formula & system & theory & remark & binding energy relative to interstitial F 5.5 Å into amorphous HfO2, bound positive, Fermi level at the amorphous InGaZnO4 valence band edge [eV] & Eb (positive if bound) vs. interstitial F 5.5 Å into amorphous HfO2, EF at mid-gap of amorphous InGaZnO4 [eV] & F binding energy relative to interstitial F 5.5 Å into a-HfO2, positive if bound, EF at the CBM of a-InGaZnO4 [eV] \\
\hline
V_O with added F near the a-HfO2/a-InGaZnO4 interface & 1.9 Å into the a-HfO2 from interface 1 & r2SCAN & one site in one model; includes a wider rearrangement of the stack; a lower structure may be missing; not checked against measurements & -0.96 & 0.55 & 0.91 \\